Simulation summary

orthorhombic CrB was studied in r²SCAN, where its Cr 3d electron count per atom (filled states) equals 5.1, its band center ε_3d − EF of occupied Cr states equals -2.90 eV, its B 2p electron count per atom (filled states) equals 2.5 and its band center ε_2p − EF of occupied B states equals -5.37 eV.

ZrTiMoRh [P4mm] was studied in r²SCAN, where its Zr 4d electron count per atom (filled states) equals 3.0, its band center ε_4d − EF of occupied Zr states equals -2.22 eV, its Ti 3d electron count per atom (filled states) equals 2.7, its band center ε_3d − EF of occupied Ti states equals -1.78 eV, its Mo 4d electron count per atom (filled states) equals 5.4 and its band center ε_4d − EF of occupied Mo states equals -1.67 eV.

Within r²SCAN, Ce3ZnS6 [Cmc21] is found to have a Ce 5d electron count per atom (filled states) of 1.8, a Ce 4f electron count per atom (filled states) of 1.1, a band center ε_4f − EF of occupied Ce states of -0.69 eV, a Zn 3d electron count per atom (filled states) of 10, a band center ε_3d − EF of occupied Zn states of -6.81 eV and a S 3p electron count per atom (filled states) of 4.7.

BaPd₂Sb₂ [I4/mmm] was studied in r2SCAN+rVV10, where its Sb 5p electron count per atom (filled states) equals 3.7 and its band center ε_5p − EF of occupied Sb states equals -3.16 eV.

Ba3Sr2Cu [C2/m] was studied in r²SCAN, where its Ba 5p electron count per atom (filled states) equals 6.0, its band center ε_5p − EF of occupied Ba states equals -14.60 eV, its Cu 3d electron count per atom (filled states) equals 9.9 and its band center ε_3d − EF of occupied Cu states equals -3.11 eV.

Zn3MnO4 [Pmn21] was studied in r2SCAN+U, where its Zn 3d electron count per atom (filled states) equals 9.9, its Zn 3d-band center vs. VBM (occupied states) equals -5.30 eV, its Mn 3d electron count per atom (filled states) equals 5.2, its Mn 3d-band center vs. VBM (occupied states) equals -2.34 eV, its O 2p electron count per atom (filled states) equals 5.4 and its O 2p-band center vs. VBM (occupied states) equals -3.74 eV.

Within r²SCAN, Cr8P5 [Amm2] is found to have a Cr 3d electron count per atom (filled states) of 5.1, a band center ε_3d − EF of occupied Cr states of -2.28 eV, a P 3p electron count per atom (filled states) of 3.8 and a band center ε_3p − EF of occupied P states of -4.49 eV.

Zr₃O₃N₂ [Cm] was studied in r²SCAN, where its Zr 4d electron count per atom (filled states) equals 1.9, its Zr 4d-band center vs. VBM (occupied states) equals -3.30 eV, its O 2p electron count per atom (filled states) equals 4.9, its O 2p-band center vs. VBM (occupied states) equals -3.52 eV, its N 2p electron count per atom (filled states) equals 4.2 and its N 2p-band center vs. VBM (occupied states) equals -1.58 eV.

Zr₄CAs₂N [P-3m1] was studied in r²SCAN, where its Zr 4d electron count per atom (filled states) equals 2.8, its band center ε_4d − EF of occupied Zr states equals -2.90 eV, its C 2p electron count per atom (filled states) equals 3.3, its band center ε_2p − EF of occupied C states equals -2.98 eV, its As 4s electron count per atom (filled states) equals 1.5 and its band center ε_4s − EF of occupied As states equals -11.03 eV.

Within r2SCAN+rVV10, Mn₂Te₃Se [Pm] is found to have a Se 4p electron count per atom (filled states) of 4.6 and a band center ε_4p − EF of occupied Se states of -3.19 eV.

Within r²SCAN, Sc₃AgIn₂ [P4/mmm] is found to have a Sc 3d electron count per atom (filled states) of 1.9, a band center ε_3d − EF of occupied Sc states of -1.61 eV, an Ag 4d electron count per atom (filled states) of 9.7, a band center ε_4d − EF of occupied Ag states of -5.37 eV, an In 5s electron count per atom (filled states) of 1.2 and a band center ε_5s − EF of occupied In states of -5.97 eV.

KSn₂I₆ [C2/m] was studied in r2SCAN+rVV10, where its K 3p electron count per atom (filled states) equals 6.0, its band center ε_3p − EF of occupied K states equals -13.68 eV, its Sn 5s electron count per atom (filled states) equals 1.7, its band center ε_5s − EF of occupied Sn states equals -6.20 eV, its Sn 5p electron count per atom (filled states) equals 1.9 and its I 5p electron count per atom (filled states) equals 5.3.

Within r2SCAN+rVV10, NiPdNbTe3 [P21/m] is found to have a Ni 3d electron count per atom (filled states) of 8.9, a band center ε_3d − EF of occupied Ni states of -1.74 eV, a Pd 4d electron count per atom (filled states) of 9.3, a band center ε_4d − EF of occupied Pd states of -3.27 eV, a Nb 4d electron count per atom (filled states) of 4.3 and a band center ε_4d − EF of occupied Nb states of -2.57 eV.

MoOF₄ [P2₁/c] was studied in r2SCAN+rVV10, where its Mo 4d electron count per atom (filled states) equals 3.1, its Mo 4d-band center vs. VBM (occupied states) equals -3.44 eV, its O 2p electron count per atom (filled states) equals 4.3, its O 2p-band center vs. VBM (occupied states) equals -1.05 eV, its F 2p electron count per atom (filled states) equals 5.4 and its F 2p-band center vs. VBM (occupied states) equals -1.89 eV.

RbAgCaCl₄ [P2₁/m] was studied in r2SCAN+rVV10, where its Rb 4p electron count per atom (filled states) equals 6.0, its Rb 4p-band center vs. VBM (occupied states) equals -9.40 eV, its Ag 4d electron count per atom (filled states) equals 9.9, its Ag 4d-band center vs. VBM (occupied states) equals -1.64 eV, its Cl 3p electron count per atom (filled states) equals 5.7 and its Cl 3p-band center vs. VBM (occupied states) equals -2.10 eV.

SrCu₂Te₂ [P-3m1] was studied in r2SCAN+rVV10, where its Cu 3d electron count per atom (filled states) equals 9.9, its Cu 3d-band center vs. VBM (occupied states) equals -2.51 eV, its Te 5s electron count per atom (filled states) equals 1.8, its Te 5s-band center vs. VBM (occupied states) equals -11.93 eV, its Te 5p electron count per atom (filled states) equals 5.1 and its Te 5p-band center vs. VBM (occupied states) equals -3.55 eV.